WC run on hexagonal ordered Sn0.5Ge0.5(0001) in P-6m2, slab thickness 7.0 Å, H-passivated finished: work function = 4.4 eV
GGA-PBEsol run on ε-iron monosilicide(001), 11.1 Å thick layer (remark: doubtful) finished: work function = 4.7 eV
GGA-PBE run on orthorhombic PdNi intermetallic in Pmmn, (100) facet, 5.4 Å thick layer finished: work function = 4.7 eV
GGA-PBEsol run on mitrofanovite Pt3Te4(10-11), 3.4 Å thick layer finished: work function = 5.1 eV
GGA-PBE run on Sn3H, sheet, with F for the outermost H finished: work function = 6.9 eV
r²SCAN run on hexagonal MoPb2 intermetallic in P6222, (0001) facet, 15.1 Å thick layer finished: work function = 4.1 eV
GGA-PBEsol run on L10 PdPt(110), 13.6 Å thick layer finished: work function = 5.5 eV
GGA-PBE run on PtCoOSe in R3m, (11-20) surface, 7.9 Å film finished: work function = 4.9 eV
GGA-PBEsol run on Ag in R-3m, (0001) surface, 4.7 Å film finished: work function = 4.5 eV; vs experiment: Ag (Fm-3m): work function = 4.26 eV (pure bulk)
GGA-PBEsol run on rhombohedral AsBGaSb(11-20) in R3m, 5.8 Å thick layer finished: work function = 5.0 eV
GGA-PBE run on ZnO, (10-10) film, about 11 Å thick, with Mn for the outermost Zn finished: work function = 3.8 eV
GGA-PBEsol run on Fe2Ni in I4/mmm, (110) surface, 5.2 Å film finished: work function = 4.6 eV
r²SCAN run on Mo3CrN4 in P-6m2, (11-20) surface, 5.6 Å film (remark: doubtful) finished: work function = 4.2 eV
GGA-PBE run on iridium ditelluride, (100) surface slab, thickness ~10 Å, Se replacing the outermost Te atoms finished: work function = 5.1 eV
GGA-PBE run on monoclinic manganese ruthenium phosphide MnRuP2(001) in P21/m, 18.0 Å thick layer (remark: doubtful) finished: work function = 5.1 eV
revPBE+D3(BJ) run on tetragonal ordered Si1.5Ge0.5C(100) in I-4m2, 4.9 Å thick layer finished: work function = 4.8 eV
r²SCAN run on ScVSi4 in F222, (110) surface, 6.2 Å film finished: work function = 3.9 eV
GGA-PBEsol run on BrCdI, sulfur dopant on a bromine site in a sheet, in-plane εxx = εyy = -0.8%, 1/12 substitution (remark: doubtful) finished: work function = 6.5 eV
LDA run on C49 titanium disilicide(001), 5.4 Å thick layer finished: work function = 4.7 eV; vs experiment: TiSi2 (Fddd): work function = 3.95 eV
WC run on HfSnSe3Te in Cm, sheet, 1 layer (remark: doubtful) finished: work function = 5.2 eV
optB88-vdW run on cubic tantalum hemicarbide(001) in Fd-3m, 8.8 Å thick layer finished: work function = 4.3 eV
r²SCAN+SOC run on θ-TaN in P-6m2, (11-20) surface, 7.4 Å film finished: work function = 4.6 eV; vs experiment: TaN (phase not stated): work function = 4.3 eV (film, approximate, gate metal)
LDA run on GeSb2SeTe3, neutral selenium-on-antimony antisite (site 1 of 2) in a sheet, cell size N_atoms = 28 (remark: doubtful) finished: work function = 5.1 eV
AM05 run on tetragonal strontium silver oxide Sr2AgO4(001) in I4/mmm, 18.7 Å thick layer finished: work function = 3.8 eV